Simulation summary

When AlGaZnTe3Se (space group P1) is calculated with r²SCAN and r²SCAN+rVV10, the static relative permittivity is 10.3. When Er2SiO4Se (space group Pbcm) is calculated with r²SCAN, the static relative permittivity is 18.6. We ran r²SCAN and r²SCAN+rVV10 on spinel CdLu2Se4 and found that its static relative permittivity is 13.2. When Ca2NI (space group P63/mmc) is calculated with r²SCAN, the static relative permittivity is 13.6. When Sr5CaS6 (space group C2/m) is calculated with r²SCAN and r²SCAN+rVV10, the static relative permittivity is 10.5. When alpha-MgSO4 is calculated with r²SCAN, the static relative permittivity is 6.4. In the lab, MgSO4 (phase not stated) shows a static permittivity of 8.2 (293 K, at 500 kHz). When MgAs2O6 (space group P-31m) is calculated with r²SCAN, the static relative permittivity is 9.9. When Fe2C2N3H3F5 (space group C2/c) is calculated with r²SCAN+U and HSE06, the static relative permittivity is 6.3. When Te3SeO8 (space group P-1) is calculated with r²SCAN and r²SCAN+rVV10, the static relative permittivity is 17.8. When CdMgSeS (space group P3m1) is calculated with r²SCAN and r²SCAN+rVV10, the static relative permittivity is 7.8. We ran r²SCAN+U and HSE06 on Mn3Cu2O8 (space group C2/m) and found that its static relative permittivity is 13.4. When SnHfO4 (space group I-4m2) is calculated with r²SCAN, the static relative permittivity is 10.1. When Y6ZnGe2S14 (space group P3) is calculated with r²SCAN, the static relative permittivity is 16.7. When ZnBeTe2 (space group I-42d) is calculated with r²SCAN and r²SCAN+rVV10, the static relative permittivity is 9.4. We ran r²SCAN on ScAuGe (space group F-43m) and found that its static relative permittivity is 20.7. We ran r²SCAN and r²SCAN+rVV10 on MgCaP2Se6 (space group R3) and found that its static relative permittivity is 8.1. We ran r²SCAN and r²SCAN+rVV10 on BiInS3 (space group Pnma) and found that its static relative permittivity is 28.2. When In4SiS4 (space group Cc) is calculated with r²SCAN and r²SCAN+rVV10, the static relative permittivity is 35.6. When Al6La4O15 (space group C2/c) is calculated with r²SCAN, the static relative permittivity is 16.1. We ran r²SCAN on Ca4O(PO4)2 (space group P21) and found that its static relative permittivity is 10.4. When FeV3P6O24 (space group R3) is calculated with r²SCAN+U and HSE06, the static relative permittivity is 21.8. When NbLuO4 (space group P2/c) is calculated with r²SCAN, the static relative permittivity is 17.7. Experiment gives NbLuO4 (C2/c) a static permittivity of 17.4 (ceramic, microwave frequency (GHz)). We ran r²SCAN+U and HSE06 on BaTm2NiO5 (space group Pnma) and found that its static relative permittivity is 16.3. When MnPS3 (space group C2/m) is calculated with PBEsol+U, the static relative permittivity is 9.3.